Simulation summary

Compound, Symmetry, Theory, EFG tensor eigenvalue Vzz for Au [×10²¹ V/m²], (Vxx − Vyy)/Vzz at the Au site, Size of the Au NMR quadrupolar coupling CQ [MHz], Highest pure quadrupole resonance frequency of gold [MHz]
rhombohedral Au6 In2 Si1, "R-3m, #166", r2SCAN, -9.89, 0.58, 131, 69.0